Computed values

IrSb (P63/mmc), (21-30) surface by r²SCAN → work function 4.93 eV
(0 0 1) tetragonal Ag2GeHgS4 surface (I-42m, no. 121) by r²SCAN (remark: may be polar) → surface energy 0.91 J/m2
trigonal Ge3O8Si (P32, no. 145) by r²SCAN → density 3.88 g/cm³, energy above competing phases 49 meV/atom, cohesive energy 5.32 eV/atom
monoclinic Cl8S3SeSn2Zn4 (P2/c, no. 13), gap: HSE06, wavelength: 589, thickness: 500 by r²SCAN with independent particles and HSE06's gap, at 589 nm → refractive index at 589 nm, if that lies below the direct gap 2.04, birefringence at 589 nm, if that lies below the direct gap 0.023
LaCu2P2 (I4/mmm) by r²SCAN → shear modulus 44 GPa, Young's modulus 115 GPa
tetragonal Be2PoTe (P-4m2, no. 115) by HSE06 → computed least direct gap 2.37 eV
MoC (Pm-3m) by r²SCAN → net moment 0.00 μB/atom
(0 4 1) orthorhombic B2NbTa2 surface (Cmmm, no. 65) by r²SCAN → surface energy 3.17 J/m2
hexagonal rhenium(VI) oxide (P6/mmm, no. 191) by r²SCAN → energy of formation -1.70 eV/atom; vs lab value: ReO3 (Pm-3m): formation enthalpy = -1.59 eV/atom (298 K)
rhombohedral CHf2N3Zr2 (R-3m, no. 166) by r²SCAN → volume 12.1 Å³/atom
tetragonal Au2GaInTe4 (I-4, no. 82) by r²SCAN → density 6.73 g/cm³, energy above competing phases 15 meV/atom, cohesive energy 2.95 eV/atom
orthorhombic Ag2S3Si (Cmc21, no. 36) by r²SCAN+rVV10 → volume 20.9 Å³/atom
tetragonal Ag3Pd4Zn (P4/mmm, no. 123) by r²SCAN → net moment 0.00 μB/atom
monoclinic CrCsF7Mn (C2, no. 5) by r²SCAN+U (remark: the magnetic order is undecided) → largest atomic moment 3.30 μB, magnetisation 0.31 T, lead of parallel spins over the best other order -10 meV per magnetic atom
(3 1 -1) monoclinic Cu2MnO4Sn surface (P2/m, no. 10) by r²SCAN+U → surface energy 0.87 J/m2
orthorhombic GaLi2 (Cmcm, no. 63) by r²SCAN, from the optical spectrum → plasma energy of the free electrons 5.02 eV
wurtzite magnesium telluride, carriers: holes by PBEsol, with HSE06's band energies → hole mobility from full matrix elements, along the best axis 31 cm²/(V s), hole mobility in the basal plane, where the crystal is tetragonal, trigonal or hexagonal 26 cm²/(V s), hole mobility along c, where the crystal is tetragonal, trigonal or hexagonal 31 cm²/(V s), weighted hole mobility, the mobility times the density-of-states mass to the power 3/2 54 cm²/(V s), momentum relaxation time of holes 18 fs, size of the Seebeck coefficient with 10¹⁸ holes per cm³, by that model 510 μV/K
rhombohedral S8Zr5 (R-3m, no. 166) by G₀W₀@r²SCAN → narrowing of the bands at the Fermi level by G0W0 from r2SCAN -1 %, occupied bandwidth by G0W0 from r2SCAN 1.55 eV, quasiparticle weight Z at the Fermi level by G0W0 from r2SCAN 0.68
trigonal GaGe3O4Sc4 (P3m1, no. 156) by r²SCAN → volume 15.2 Å³/atom
SrTi2O5 (Cmcm) by a model fitted to full electron-phonon transport (PBEsol, on bands fitted to HSE06's) (remark: not converged) → best power factor with holes, as a mean over directions, by a model fitted to full matrix elements 6.4 μW/(cm K²)
monoclinic Al7GaTe12 (Pm, no. 6) by r²SCAN+rVV10 with independent particles and HSE06's gap, at long wavelengths → long-wave birefringence by independent particles 0.087, long-wave refractive index by independent particles 2.73
rhombohedral germanium(II) iodide (R-3m, no. 166) by rev-vdW-DF2 → net moment 0.00 μB/atom
chalcopyrite As2MgSn by r²SCAN+rVV10 → energy of formation -0.40 eV/atom
(0 4 1) orthorhombic B4CoMg surface (Pbam, no. 55), without spin polarization by r²SCAN → surface energy 2.14 J/m2
cubic calcium indium oxide (Fd-3m, no. 227) by r²SCAN → shear modulus 41 GPa, Young's modulus 112 GPa
Na4In3AlTe8 (Cc) by Meep, on r²SCAN+rVV10 with the gap of HSE06 → wire-grid extinction ratio at 248 nm 47.9 dB, wire-grid transmittance at 248 nm 40 %
Zr2NbO2N3 (Cmc21) by r²SCAN with the gap of HSE06, with independent particles → film's extinction coefficient k at 248 nm 1.11, film's refractive index n at 248 nm 2.70
(2 0 -1) monoclinic C5H8ON2F4 surface (C2/c, no. 15) by r²SCAN+rVV10 → surface energy 0.18 J/m2
triclinic ClCrGaO4V (P-1, no. 2) by HSE06 → free path beyond which half of the heat is carried at 300 K by the Boltzmann equation in HSE06 51.3 nm, share of the heat-carrying phonons' scattering that is by four-phonon collisions at 300 K by the Boltzmann equation in HSE06 4.2 %
tetragonal Al2CsO6Ta (I41/a, no. 88) by HSE06 → electronic permittivity 2.44, lowest optical vibration at Γ 19 cm⁻¹, highest vibration at Γ, with the longitudinal shift 1018 cm⁻¹
Cs3VTe3Se (Pnma) by r²SCAN+rVV10 → energy of formation -1.07 eV/atom
Ca2LaTaO6 (P-1), temperature: 300 by r²SCAN → lattice thermal conductivity in its best direction at 300 K by the Boltzmann equation in r2SCAN 2.55 W/(m K), mean lattice thermal conductivity with one isotope of each element at 300 K by the Boltzmann equation in r2SCAN 2.41 W/(m K), share of the heat-carrying phonons' scattering that is by four-phonon collisions at 300 K by the Boltzmann equation in r2SCAN 15.6 %, free path beyond which half of the heat is carried at 300 K by the Boltzmann equation in r2SCAN 33.5 nm, lattice thermal conductivity along a at 300 K by the Boltzmann equation in r2SCAN 2.43 W/(m K), lattice thermal conductivity along b at 300 K by the Boltzmann equation in r2SCAN 2.28 W/(m K)